We ran r2SCAN on the Zr-In-Al compound ZrIn2Al in I-4m2 and found that its atomic volume is 20.8 Å³ per atom. We ran GW (G₀W₀@r2SCAN) on KNaTl2I4 in P2/m (-1.5% uniaxial strain along [100]) and found that its calculated minimum direct band gap is 4.488 eV. We ran r2SCAN-L on NaCl-type silicon monotelluride and found that its calculated energy band gap is 0.00 eV. As measured, SiTe (amorphous) has an optical gap of 1.24 eV (mobility edge to mobility edge transition, pump-probe reflectivity). We ran PET-MAD-S 1.6 (machine-learned potential) on chalcopyrite ZnSiSb2 and found that its C44 is 39.64 GPa, its maximum zone-centre phonon frequency ω_max of the modelled cell is 338.9 cm-1, its Poisson's ratio νH in the Hill approximation is 0.268, its polycrystalline longitudinal sound velocity is 4.339 km s⁻¹, its polycrystalline shear wave velocity is 2.443 km s⁻¹ and its Debye temperature from elastic constants is 268.3 K. When the Pt-Ag compound Pt5Ag3 in Cmmm is calculated with r2SCAN, the atomic volume is 15.9 Å³ per atom. When NaLuRuH6 (sodium lutetium ruthenium hydride) in F-43m is calculated with PBEsol, the softest optical mode frequency at q = 0 (negative if unstable) is 143.8 cm-1, the mean clamped-ion dielectric constant is 5.619, the static refractive index n(0) averaged over directions is 2.370 and the extraordinary minus ordinary refractive index is 0.000. When BaMg8As6 (barium magnesium arsenide) in R-3 is calculated with PBEsol, the density ρ is 3.757 g/cm3, the mean nearest-neighbor separation is 2.670 Å, the unit cell dimension a is 7.502 Å, the lattice parameter c is 21.26 Å and the average distance from the Mg site to its first coordination shell is 2.993 Å. When the Co-Fe-Ga compound Co2FeGa in P4/mmm is calculated with r2SCAN, the density ρ is 8.802 g/cm3, the mean nearest-neighbor separation is 2.462 Å, the unit cell dimension a is 3.985 Å, the lattice parameter c is 2.892 Å and the ⟨d⟩ from the Ga site to its 8 NNs is 2.462 Å. We ran r2SCAN on the Ta-Ru compound TaRu in Pnma and found that its density ρ is 14.68 g/cm3, its mean nearest-neighbor separation is 2.566 Å, its unit cell dimension a is 5.357 Å, its length of lattice vector b is 4.433 Å, its lattice parameter c is 5.375 Å and its ⟨d⟩ from the Ru site to its 12 NNs is 2.833 Å. In the lab, TaRu (L1_0, P4/mmm) shows a density of 14.83 g/cm³. We ran WC on V4ZnCuC2 in P-6m2 and found that its formation energy from the elements is -0.32 eV per atom. We ran PBEsol on HfZr3P4 (hafnium zirconium phosphide) in Pm-3m and found that its incompressibility is 149 GPa. We ran r2SCAN+SOC on KRb3Sr4As4 (potassium rubidium strontium arsenide) in I4mm and found that its atomic volume is 39.3 Å³ per atom. We ran MS1 on the Ta-W-Mo compound TaWMo3 in I4mm and found that its formation energy from the elements is -0.12 eV per atom. We ran HSE06 on LiFeBr4 in I-4 (on the lattice of LiFeCl4) (remark: doubtful: it relaxed to a cell whose proportions differ from the given one's by over 8%) and found that its softest optical mode frequency at q = 0 (negative if unstable) is 42.13 cm-1. When Sr2TlInBrCl5 in P1 is calculated with PBEsol, the atomic volume is 33.4 Å³ per atom. We ran PBEsol on TiZrSnC (titanium zirconium tin carbide) in P63mc and found that its electron-phonon resistivity at 300 K is 15.9 μΩ·cm. We ran rSCAN on zinc-blende AlP in F-43m and found that its calculated minimum direct band gap is 3.886 eV. In the lab, it shows a smallest direct gap of 3.62 eV (zincblende, 298 K). When Cd3HgS4 (cadmium mercury sulfide) in Cmmm is calculated with PET-OMat-S (machine-learned potential) (remark: without LO-TO splitting), the maximum zone-center phonon frequency (no LO-TO splitting) is 251 cm-1. We ran MACE-MPA-0 (machine-learned potential) on Cs2CaCl2I2 in I4/mmm and found that its C44 is 3.20 GPa, its Poisson's ratio νH in the Hill approximation is 0.291, its polycrystalline longitudinal sound velocity is 2.530 km s⁻¹, its polycrystalline shear wave velocity is 1.373 km s⁻¹ and its Debye temperature from elastic constants is 131.1 K. We ran r2SCAN+D3(BJ) on zinc metastannate (ZnSnO3) in Pnma (remark: doubtful: it includes the strain energy of another functional's geometry) and found that its formation energy from the elements is -1.75 eV per atom. When Nb4VCrC2N4 in Cm (+1.5% biaxial strain in the (100) plane) is calculated with PBEsol, the softest optical mode frequency at q = 0 (negative if unstable) is 167.8 cm-1. We ran r2SCAN+SOC on Cd2Zn3 in P-3m1 (on the lattice of Au2Zn3) and found that its density of states within about 0.2 eV of the Fermi energy is 0.229 states/eV per atom. We ran r2SCAN on the Sr-Pd compound Sr2Pd in I4/mmm and found that its softest optical mode frequency at q = 0 (negative if unstable) is 51.13 cm-1. When La2YAlN (lanthanum yttrium aluminum nitride) in P4/mmm is calculated with vdW-DF-cx, the density of states within about 0.4 eV of the Fermi energy is 0.558 states/eV per atom and the maximum zone-centre phonon frequency ω_max of the modelled cell is 379.3 cm-1. We ran PBEsol on Sc2Rh4Cu2B (scandium rhodium copper boride) in I4/mmm and found that its density of states within about 0.2 eV of the Fermi energy is 0.288 states/eV per atom, its Voigt–Reuss–Hill shear modulus is 72.39 GPa, its Hill-averaged Young's modulus is 192.8 GPa, its C11 is 338.4 GPa, its C12 is 100.6 GPa and its C13 is 145.6 GPa. We ran HSE06 on Cu2CrS4 (copper chromium sulfide) in I-42m and found that its calculated energy band gap is 1.18 eV. We ran r2SCAN0 on ScInCdSe3 (scandium indium cadmium selenide) in Cmcm (remark: doubtful: this method may have relaxed the cell to another structure than the given one) and found that its atomic volume is 26.8 Å³ per atom. We ran PET-MAD-S 1.6 (machine-learned potential) on InAlPAs in Pmm2 and found that its formation energy from the elements is -0.51 eV per atom. We ran PET-OMat-S (machine-learned potential) on Ta4CuNiAl4 in Amm2 (remark: without LO-TO splitting) and found that its maximum zone-center phonon frequency (no LO-TO splitting) is 341 cm-1. When Pb4CdS3Se2 in I4mm is calculated with PBEsol (remark: without LO-TO splitting), the maximum zone-center phonon frequency (no LO-TO splitting) is 211 cm-1. We ran rVV10 on AlSnTe3 (aluminum tin telluride) in P-31m (remark: without LO-TO splitting) and found that its maximum zone-center phonon frequency (no LO-TO splitting) is 249 cm-1. We ran HSE06 on HfRhP (hafnium rhodium phosphide) in P-62m and found that its calculated energy band gap is 0.00 eV.